DFT results

Q: What does ωB97M-V//ωB97X-D3(BJ) give for gaseous Y(iPr-fmd)2 (name: bis(N,N'-diisopropylformamidinato)yttrium)?
A: The Y 5s character of the orbital vacated on vertical ionization is 42 %, the Y 4d character of the orbital vacated on vertical ionization is 37 %, the fraction of the vertically ionized orbital outside the occupied free-atom shells is 15 % and the root-mean-square (RMS) radius of the orbital from which the electron is removed in vertical ionization is 2.0 Å.